GaAl4B3N8 (Cm), neutral N vacancy defect (v(N)) (site 5 of 8), 48-atom supercell, referenced to the pure elements by r2SCAN → ΔE_f 5.40 eV
calcium silver aluminum silicide CaAg4Al8Si (P4mm), neutral antisite Si on the Ag sublattice (Si(Ag)) (site 2 of 4), 28-atom supercell, referenced to the pure elements by SG4 → ΔE_f 0.11 eV
hafnium tantalum carbide HfTa3C2 (P63/mmc), neutral interstitial H atom (H(i)), 48-atom supercell, referenced to the pure elements by PBEsol → ΔE_f -0.91 eV
manganese palladium antimonide Mn3Pd12Sb (P4/mmm), neutral antisite Sb on the Mn sublattice (Sb(Mn)) (site 2 of 2), 32-atom supercell, referenced to the pure elements by MACE-MPA-0 (machine-learned potential) → ΔE_f -0.65 eV